First-principles data

CdO (space group F-43m), +2% biaxial strain in the (110) plane / LDA / E(ε) − E(0): 4.439 meV/atom / average of the two in-plane principal stresses (tension taken as positive): 2.334 GPa
InGa2As3 (space group Imm2), +0.5% biaxial strain in the (010) plane / MACE-MPA-0 (machine-learned potential) / E(ε) − E(0): 0.439 meV/atom / average of the two in-plane principal stresses (tension taken as positive): 0.551 GPa
niobium zirconium oxide Nb₃ZrO₈ (space group Cmmm), +1.2% isotropic strain within the (010) plane / SevenNet-l3i5 (machine-learned potential) / E(ε) − E(0): 4.483 meV/atom / average of the two in-plane principal stresses (tension taken as positive): 5.573 GPa
AgCoAl intermetallic (space group I4mm), under biaxial strain of +4.5% in the (001) plane, other dimensions fixed / MACE-MPA-0 (machine-learned potential) / E(ε) − E(0): 37.15 meV/atom / average of the two in-plane principal stresses (tension taken as positive): 8.209 GPa